Simulation summary

Crystal & Case & Theory & Interatomic distance R(C-H) for the bond cleaved during the reaction [Å] & C-H Mayer bond order (bond broken by the reaction) & O-H internuclear distance for the bond formed in going from reactants to products [Å] & O–H Mayer BO (bond made in the reaction) \\
\hline
the product complex of the gas-phase abstraction Cu(Me-amd) + O → Cu(CH3NC(CH2)NCH3) + OH & triplet; Me-amd: N,N'-dimethylacetamidinate & ωB97X-D3(BJ) & 6.02 & 0.00 & 0.96 & 0.96 \\